Computed values

formula & system & theory & remark & electronic adsorption energy ΔE$_{ads}$, exothermic negative [eV] \\
\hline
BuSH adsorbed on bare monoclinic ZrO2(-111) & coverage 0.75 per nm², intact & RPBE-D3//r2SCAN+rVV10 & not checked against measurements; at best metastable, as a reacted form is lower in r2SCAN+rVV10 & -1.10 \\